Formula, Symmetry, expt., Functional, Result
fluorite-type NiSi2, -, -, PET-OMAD-S (machine-learned potential), shear modulus (VRH average) 49.39 GPa; modulus of elasticity (Hill average) 134.0 GPa; elastic stiffness coefficient c11 215.9 GPa; elastic stiffness coefficient c12 125.4 GPa; elastic stiffness coefficient c44 52.35 GPa; Poisson's ratio (Hill) 0.356
Ca3AlGa2Si2NbO14, "C2, monoclinic", -, GGA-PBEsol, shear modulus (VRH average) 38.46 GPa; modulus of elasticity (Hill average) 103.0 GPa; largest normal-mode wavenumber at the simulation cell's Brillouin-zone center 973.8 cm⁻¹; ΔE_mix vs. P321 Ca3Al3Si2NbO14 and P321 Ca3Ga3Si2NbO14 0.397 meV per atom; Poisson's ratio (Hill) 0.340; longitudinal wave velocity of the polycrystalline aggregate 6.335 km s⁻¹
Cu3AsSe4, P-43m, "Cu3AsSe4 (I-42m): shear modulus = 25.2 GPa (298 K, ultrasound), Young's modulus = 70 GPa (298 K)", PET-OMat-S (machine-learned potential), shear modulus (VRH average) 16.68 GPa; modulus of elasticity (Hill average) 46.06 GPa; elastic stiffness coefficient c11 79.79 GPa; elastic stiffness coefficient c12 56.31 GPa; elastic stiffness coefficient c44 21.12 GPa; Poisson's ratio (Hill) 0.380
TiGeO4, "I-4m2, tetragonal", -, PET-OMAD-S (machine-learned potential), shear modulus (VRH average) 67.88 GPa; modulus of elasticity (Hill average) 181.9 GPa; largest normal-mode wavenumber at the simulation cell's Brillouin-zone center 789.9 cm⁻¹; ΔE_mix vs. I41/amd TiO2 and I41/amd GeO2 21.69 meV per atom; Poisson's ratio (Hill) 0.340; longitudinal wave velocity of the polycrystalline aggregate 7.772 km s⁻¹
Ir2PtCuAl2, C2, -, PET-OMat-S (machine-learned potential), shear modulus (VRH average) 93.12 GPa; modulus of elasticity (Hill average) 242.8 GPa; Poisson's ratio (Hill) 0.304; longitudinal wave velocity of the polycrystalline aggregate 4.924 km s⁻¹; shear sound speed (polycrystalline) 2.615 km s⁻¹; Debye temperature ΘD from the average sound velocity 359.6 K
In3BSbPAs2, "Cm, monoclinic", -, PET-MAD-S 1.6 (machine-learned potential), shear modulus (VRH average) 27.37 GPa; modulus of elasticity (Hill average) 71.38 GPa; Poisson's ratio (Hill) 0.304; Vickers hardness HV from an empirical formula 4.132 GPa; longitudinal wave velocity of the polycrystalline aggregate 4.207 km s⁻¹; shear sound speed (polycrystalline) 2.232 km s⁻¹
LaSrNS, "R3m, rhombohedral", -, PET-MAD-S 1.6 (machine-learned potential), shear modulus (VRH average) 45.98 GPa; modulus of elasticity (Hill average) 114.2 GPa; elastic stiffness coefficient c11 131.2 GPa; elastic stiffness coefficient c12 51.10 GPa; elastic stiffness coefficient c13 40.99 GPa; elastic stiffness coefficient c33 134.0 GPa
HgCaCl2, "R-3m, rhombohedral", -, PET-MAD-S 1.6 (machine-learned potential), shear modulus (VRH average) 3.72 GPa; modulus of elasticity (Hill average) 9.31 GPa; elastic stiffness coefficient c11 27.56 GPa; elastic stiffness coefficient c12 5.65 GPa; elastic stiffness coefficient c13 1.59 GPa; elastic stiffness coefficient c33 4.29 GPa
CuAuLu2Ge2, "P3m1, trigonal", -, PET-OMAD-S (machine-learned potential), shear modulus (VRH average) 51.25 GPa; modulus of elasticity (Hill average) 131.4 GPa; elastic stiffness coefficient c11 178.0 GPa; elastic stiffness coefficient c12 95.31 GPa; elastic stiffness coefficient c13 55.88 GPa; elastic stiffness coefficient c33 146.5 GPa
Ga3Pd2, "P-3m1, trigonal", -, MACE-MPA-0 (machine-learned potential), shear modulus (VRH average) 32.96 GPa; modulus of elasticity (Hill average) 89.27 GPa; elastic stiffness coefficient c11 139.1 GPa; elastic stiffness coefficient c12 73.36 GPa; elastic stiffness coefficient c13 78.01 GPa; elastic stiffness coefficient c33 193.9 GPa
In5AgLa, "P4/mmm, tetragonal", -, SevenNet-l3i5 (machine-learned potential), shear modulus (VRH average) 9.52 GPa; modulus of elasticity (Hill average) 26.86 GPa; elastic stiffness coefficient c11 62.09 GPa; elastic stiffness coefficient c12 42.95 GPa; elastic stiffness coefficient c13 45.32 GPa; elastic stiffness coefficient c33 63.75 GPa
CuYMgAsP, "Cm, monoclinic", -, GGA-PBEsol, shear modulus (VRH average) 42.67 GPa; modulus of elasticity (Hill average) 107.2 GPa; largest normal-mode wavenumber at the simulation cell's Brillouin-zone center 356.7 cm⁻¹; ΔE_mix vs. P3m1 MgYCuP2 and P3m1 MgYCuAs2 3.137 meV per atom; Poisson's ratio (Hill) 0.257; longitudinal wave velocity of the polycrystalline aggregate 5.175 km s⁻¹
BiIn2CuSe2, "I-4m2, tetragonal", -, GGA-PBEsol, shear modulus (VRH average) 14.72 GPa; modulus of elasticity (Hill average) 40.22 GPa; elastic stiffness coefficient c11 77.62 GPa; elastic stiffness coefficient c12 33.85 GPa; elastic stiffness coefficient c13 43.05 GPa; elastic stiffness coefficient c33 58.13 GPa
Ni3IrY2, "R-3m, rhombohedral", -, PET-OMat-S (machine-learned potential), shear modulus (VRH average) 54.60 GPa; modulus of elasticity (Hill average) 144.0 GPa; elastic stiffness coefficient c11 206.2 GPa; elastic stiffness coefficient c12 97.62 GPa; elastic stiffness coefficient c13 91.01 GPa; elastic stiffness coefficient c33 222.4 GPa
Na3KCs2F6, "C2, monoclinic", -, GGA-PBEsol, shear modulus (VRH average) 13.62 GPa; modulus of elasticity (Hill average) 35.66 GPa; Poisson's ratio (Hill) 0.309; longitudinal wave velocity of the polycrystalline aggregate 3.681 km s⁻¹; shear sound speed (polycrystalline) 1.935 km s⁻¹
AlGa2AuIr2Ti3, "Amm2, orthorhombic", -, SevenNet-0 (machine-learned potential), shear modulus (VRH average) 31.70 GPa; modulus of elasticity (Hill average) 88.49 GPa; Poisson's ratio (Hill) 0.396; longitudinal wave velocity of the polycrystalline aggregate 4.205 km s⁻¹; shear sound speed (polycrystalline) 1.746 km s⁻¹; Debye temperature ΘD from the average sound velocity 234.3 K